First-principles data

## α-Sr2VO4 (I4/mmm), +3% biaxial strain in the (001) plane
LDA results
net magnetization: 0.09 Bohr magnetons per atom

## Mn2SnTe4 (Cmmm)
LDA results
remark: not the ground state
net magnetization: 0.00 Bohr magnetons per atom